First-principles data

Crystal, Symmetry, Functional, Shear modulus [GPa], Young's modulus [GPa], Poisson ratio, Density [g/cm³], Hydrostatic bulk modulus [GPa], Universal anisotropy index
Cu3AuAl2, No. 141, DFT-r2SCAN, 56.2, 150, 0.33, 9.11, 148, 2.4